PtTa4P(1 1 0) slab (No. 124) by r2SCAN meta-GGA → work function 4.3 eV
ZrKS2(10-17) slab (No. 166) by r2SCAN meta-GGA → work function 2.0 eV
BaTeF(1 1 2) slab (No. 129) by r2SCAN meta-GGA → work function 3.5 eV
Ni3Ta2Si Laves phase(21-30) slab by r2SCAN meta-GGA → work function 4.4 eV